First-principles data

formula  space group  case  functional  remark  result
CaBi2O4  C2/m  -  OFR2  doubtful: it includes the strain energy of another functional's geometry  formation energy -1.77 eV per atom
In3Al2N3As2  Cm  neutral v_In defect (site 2 of 3), supercell size: 30 atoms, reference: pure elements  DFT-PBEsol  -  formation energy 3.53 eV
iron monoaluminide  Imma  neutral v_Al defect, 36-atom host supercell, Fe-rich regime  DFT-r2SCAN  doubtful: it includes the strain energy of another functional's geometry  formation energy 1.60 eV
Au3Sn2Bi2  C2/m  -  BEEF-vdW  -  density of states within about 0.2 eV of the Fermi level 0.397 states/eV per atom
ordered In2.5Ga0.5N2As  Cm  neutral Ga_i defect, cell size N_atoms = 24  DFT-HSE06  -  density of states within about 0.4 eV of the Fermi level 0.099 states/eV per atom
Ti3MoAl2  P-3m1  -  DFT-PBEsol  -  density of states within about 0.2 eV of the Fermi level 0.448 states/eV per atom; shear modulus (Hill average) 70.07 GPa; Young's modulus (Hill average) 181.3 GPa; elastic constant C11 257.4 GPa; elastic constant C12 113.8 GPa; elastic constant C13 75.73 GPa
Sc2NbB6  P6/mmm  -  DFT-PBEsol  -  elastic constant C33 438.5 GPa; elastic constant C44 250.7 GPa; Poisson's ratio (Hill average) 0.117
(11-20) BaCdOS surface  P63mc  6.3-Å-thick slab  SevenNet-0 (machine-learned potential)  -  surface energy 0.47 J/m²